compound	system	theory	remark	net Ru growth per cycle (100 °C) [atoms/nm²]	net Ru growth per cycle (200 °C) [atoms/nm²]	net Ru growth per cycle (300 °C) [atoms/nm²]	net Ru growth per cycle (400 °C) [atoms/nm²]
CpRu(CO)2Et + NH$_3$ thermal ALD of Ru on an Ru(10-15) substrate	doses: 10 Pa for 2 s then 100 Pa for 10 s, with 5 s purges	a mean-field microkinetic model on optB88-vdW//rev-vdW-DF2 (worse than guessing on published processes)	this model missed its lab check; every site acts as a step edge in the model; the precursor already loosens a ligand as it lands; the model has no sink for the precursor's carbon, so any that stays limits growth; no growth of Ru, with solid C favoured; that may be false, as this functional puts deposition too far uphill	0.00	0.00	0.00	0.048